PBEsol gives the band of the skeletal bend at C bonded to three C and N (mixed with the rock of CH3 bonded to C; the 2nd highest in wavenumber of 3 such; one mode per cell) at the reacting site before the step O-H* + O-SiH2(NHtBu)* → (O)2SiH2* + tBuNH2 (earlier: SiH2(NHtBu)2 binds at O-H and loses NHtBu as tBuNH2) on amorphous InGaZnO₄ surface carrying 6.9 × 10¹⁴ OH/cm² (1.2 nm² cell) (remark: not checked against measurements; one small patch, and a learned potential made the glass; rough, from few k-points) a sum of the two in-plane components of the infrared intensity per cell of 7.2 km/mol.
RPBE on r2SCAN geometries predicts that vacancy-mediated migration of germanium in zirconium(IV) carbide (ZrC) [Fm3̄m] (on C's site, paired with a vacancy of C) (remark: the same calculation in r2SCAN missed its lab check) has an activation energy for diffusion with a frozen-in vacancy concentration of 2.62 eV.
DD-r2SCAN gives the Ti_Si–Hᵢ complex in beta-trisilicon tetranitride [P6₃/m] (in its lowest form at each charge) (remark: the supercell may bias an open shell's anisotropy; not checked against measurements) a P_min (q = 0), lowest principal value of the elastic dipole tensor P_ij (P > 0 for expansion) of 9.0 eV, an intermediate eigenvalue of the elastic dipole tensor in charge state 0 (positive for lattice expansion) of 21.3 eV and a highest principal component of the elastic dipole tensor, P_max (charge state 0, positive for expansion of the host) of 22.4 eV.
rev-vdW-DF2 predicts that an ordered monolayer of the phosphonic acid C6H6F9O3P (R-PO(OH)2 → RPO3H* + ½ H2, R = 1H,1H,2H,2H-perfluorohexyl) on unmodified copper (100) (2.25 molecules per nm², 1 per cell) (remark: not checked against measurements) has an average reaction energy per adsorbate (uncoated surface and gas as reference, negative = favourable) of -1.82 eV, an energy change per unit area on reaction of the gas with the uncoated surface (negative if energy is released) of -4.1 eV/nm² and a work function of the surface without the monolayer of 4.81 eV.